{"formula": "SrYAl4", "sg": "F-43m", "case": "under biaxial strain of +0.5% in the (110) plane", "xc": "DFT-HSE06", "volume [Å3/atom]": 22}
{"formula": "CaPt2Zn3", "sg": "P6/mmm", "xc": "PET-MAD-S 1.6 (machine-learned potential)", "remark": "without LO-TO splitting", "highest-frequency Γ mode without LO–TO splitting [cm^-1]": 255}